{"formula": "(110) chalcopyrite GaLiTe2 surface", "xc": "r2SCAN+rVV10", "surface energy [J/m2]": 0.44}
{"formula": "MnNi4Be3", "sg": "P4/mmm", "case": "(110) surface", "xc": "r²SCAN", "surface energy [J/m2]": 2.52}
{"formula": "(2-1-16) As7LiNa6S14Sc14 surface", "sg": "R3, rhombohedral", "xc": "r2SCAN+rVV10", "surface energy [J/m2]": 0.82}
{"formula": "titanium tantalum boride TiTaB2", "sg": "Pmc2_1, orthorhombic", "case": "(102) slab", "xc": "GGA-PBEsol", "surface energy [J/m2]": 3.43}
{"formula": "nickel nitride Ni3N", "sg": "P6_322, hexagonal", "case": "(20-21) slab, without spin polarization", "xc": "r²SCAN", "surface energy [J/m2]": 1.83}
{"formula": "aluminum titanium molybdenum nitride AlTi3Mo2N3", "sg": "P4/mmm, tetragonal", "case": "(110) slab", "xc": "r²SCAN", "surface energy [J/m2]": 1.63}
{"formula": "BaSr2AlP3", "sg": "Cmce", "case": "(001) surface", "xc": "r2SCAN+rVV10", "surface energy [J/m2]": 0.52}
{"formula": "tungsten ruthenium boride WRuB4", "sg": "Pmma, orthorhombic", "case": "(001) slab", "xc": "r²SCAN", "surface energy [J/m2]": 2.59}
{"formula": "calcium platinum silicide CaPtSi", "sg": "P2_13, cubic", "case": "(502) slab", "xc": "r²SCAN", "surface energy [J/m2]": 1.30}
{"formula": "(011) As8Ga5InLi2Zn2 surface", "sg": "Pmm2, orthorhombic", "xc": "GGA-PBEsol", "surface energy [J/m2]": 0.69}
{"formula": "cesium scandium hafnium oxide CsScHf7O16", "sg": "P1, triclinic", "case": "(101) slab", "xc": "r²SCAN", "surface energy [J/m2]": 0.98}
{"formula": "BaRu2O6", "sg": "P-31m", "case": "(10-12) surface", "xc": "r²SCAN", "surface energy [J/m2]": 0.77}
{"formula": "(331) intermetallic Cu6ZnAl surface", "sg": "Fm-3m, cubic", "xc": "r²SCAN", "surface energy [J/m2]": 1.68}
{"formula": "SnTe", "sg": "P63mc", "case": "(11-23) surface", "xc": "r2SCAN+rVV10", "surface energy [J/m2]": 0.40}
{"formula": "bismuth scandium sulfide Bi3ScS6", "sg": "R-3, rhombohedral", "case": "(10-11) slab", "xc": "r2SCAN+rVV10", "surface energy [J/m2]": 0.48}
{"formula": "(001) C3Sc2Si3W4 surface", "sg": "C2/m, monoclinic", "xc": "r²SCAN", "surface energy [J/m2]": 2.22}
{"formula": "(10-1) C40Si39Ti surface", "sg": "Pm, monoclinic", "xc": "r²SCAN", "remark": "may be polar", "surface energy [J/m2]": 3.49}
{"formula": "(301) GeTe2Tl surface", "sg": "I4/mcm, tetragonal", "xc": "r2SCAN+rVV10", "surface energy [J/m2]": 0.33}
{"formula": "(401) AlCrN4O2P2 surface", "sg": "Cm, monoclinic", "xc": "r²SCAN", "surface energy [J/m2]": 1.76}
{"formula": "(111) Ag2CuGe2P6Si3 surface", "sg": "I-42m, tetragonal", "xc": "r²SCAN", "remark": "may be polar", "surface energy [J/m2]": 1.06}
{"formula": "LiScNiSi", "sg": "F-43m", "case": "(110) surface, no spin", "xc": "r²SCAN", "remark": "may be polar", "surface energy [J/m2]": 1.48}
{"formula": "(001) GeIrSe surface", "sg": "P2_1/c, monoclinic", "xc": "r2SCAN+rVV10", "surface energy [J/m2]": 1.27}
{"formula": "sinoite (N2OSi2)", "case": "(100) slab", "xc": "r2SCAN+rVV10", "surface energy [J/m2]": 2.89}
{"formula": "(011) CsP2S6Tl surface", "sg": "Imm2, orthorhombic", "xc": "r²SCAN", "surface energy [J/m2]": 0.10}